DFT results

[r2SCAN] Cu (No. 225), Mo_Cu at the (111) extrinsic stacking fault (remark: this method missed its lab check): change in fault energy per 1% of sites, estimated for a dilute random solid solution = 3.9 mJ/m²
[r²SCAN (VASP)] Au (No. 225), Pb substituting for Au at an intrinsic stacking fault (ISF) on (111) (remark: this method missed its lab check): change in fault energy per 1% of sites, estimated for a dilute random solid solution = -3.4 mJ/m²
[r2SCAN] Rh (No. 225), Y substituting for Rh at an intrinsic stacking fault (ISF) on (111) (remark: this method missed its lab check): change in fault energy per 1% of sites, estimated for a dilute random solid solution = -21.1 mJ/m²
[r2SCAN] Ru (P63/mmc), Y on Ru's site at the I1 stacking fault on (0001) (remark: this method missed its lab check; the reference site may not be converged): change in fault energy per 1% of sites, estimated for a dilute random solid solution = -29.5 mJ/m²